DFT results

With transition-state theory on rev-vdW-DF2//r2SCAN+rVV10 (no better than guessing on published processes), we obtain for the initial uptake of dicarbonyl(cyclopentadienyl)(ethyl)ruthenium with no inhibitor on bare TiN(100) surface versus an amorphous SiO2 surface with 4.1 OH per nm² (partial pressure of the precursor: 10 Pa) (remark: this method missed its lab check on sticking probabilities; first steps on ideal surfaces, not a film's selectivity; one patch of a glass that a learned potential made; the slab has a lower form; this approach missed its lab check on selectivity; uptake on SiO2 is rough; uptake on TiN(100) may be too high) a log10 of the uptake rate on TiN(100) over that on SiO2 (350 °C) of 1.7.